First-principles data

amorphous SiO2 film surface with an areal OH density of 4.1/nm², reaction pyrrole → NC4H4* + H* (by N-H scission, opening one of the surface's Si-O bonds), 1.45 nm² cell, gas at 10 Pa | transition-state theory on rev-vdW-DF2//r²SCAN+rVV10 (remark: this method missed its lab check on sticking probabilities; one patch of a glass that a learned potential made; the adsorbed and transition states count from slightly different forms of the surface; the slab has a lower form; with estimated vibrations) | log10 of the rate constant of the reaction from the adsorbed state in s⁻¹ (250 °C) -7.8
amorphous Al2O3 film surface with an areal OH density of 7.2/nm², reaction benzotriazole → C6H4N3* + H* (by N-H scission), 1.11 nm² cell, gas at 10 Pa | transition-state theory on ωB97M-V//r²SCAN+rVV10 (remark: r2SCAN+rVV10 missed its lab check on sticking probabilities; a higher saddle may lie on the way; includes a surface proton's move; one patch of a glass that a learned potential made; other bonds change too; the slab has a lower form; with estimated vibrations) | log10 of the rate constant of the reaction from the adsorbed state in s⁻¹ (250 °C) 7.4
amorphous Si3N4 film surface with NH2 and NH site densities of 4.3 and 4.3 nm⁻², respectively, reaction Mo(CO)6 → MoC6O6(NH2)* (in which the surface's Si-N bond parts, with what it took from the surface in brackets) at a full inhibitor layer of CF3COOH (bound by CF3COOH + NH2* → C2O2F3* + NH3; 3.4 per nm²), 1.16 nm² cell, gas at 10 Pa | transition-state theory on HSE06-D3(BJ)//r²SCAN+rVV10 (remark: not checked against measurements; its edge-sharing tetrahedra may be unusually reactive; one patch of a glass that a learned potential made; the slab has a lower form; with estimated vibrations) | log10 of the rate constant of the reaction from the adsorbed state in s⁻¹ (250 °C) -9.8
amorphous HfO2 film surface with an areal OH density of 6.7/nm², reaction O-H* + PCl3 → O-PCl2* + HCl, 1.19 nm² cell, gas at 10 Pa | transition-state theory on optB88-vdW//r²SCAN+rVV10 (remark: r2SCAN+rVV10 missed its lab check on sticking probabilities; one patch of a glass that a learned potential made; other bonds change too; with estimated vibrations) | log10 of the rate constant of the reaction from the adsorbed state in s⁻¹ (250 °C) 5.9
Ru (0001), bare, reaction CoCp(CO)2 → CoCp(CO)2* (between the inhibitors; CoCp(CO)2 = dicarbonyl(cyclopentadienyl)cobalt) at a full inhibitor layer of bis(dimethylamino)dimethylsilane (bound by SiMe2(NMe2)2 → SiC6H17N2* + ½ H2; 1.9 per nm²), 1.57 nm² cell, gas at 10 Pa | transition-state theory on rev-vdW-DF2//r²SCAN+rVV10 (remark: not checked against measurements; from a constrained structure, not a true saddle; the inhibitors move aside, over an unknown barrier; the top may be a constrained point on the way into the layer; with estimated vibrations) | log10 of the rate constant of the reaction from the adsorbed state in s⁻¹ (250 °C) 8.2
W (110), bare, reaction HfCp(NMe2)3 → Hf(C5H5)(NMe2)2* + NMe2* (HfCp(NMe2)3 = (cyclopentadienyl)tris(dimethylamido)hafnium) at a full inhibitor layer of ethanethiol (bound by EtSH → C2H5S* + ½ H2; 6.1 per nm²), 1.48 nm² cell, gas at 10 Pa | transition-state theory on rev-vdW-DF2//r²SCAN+rVV10 (remark: not checked against measurements; from a constrained structure, not a true saddle; with estimated vibrations) | log10 of the rate constant of the reaction from the adsorbed state in s⁻¹ (250 °C) -45.6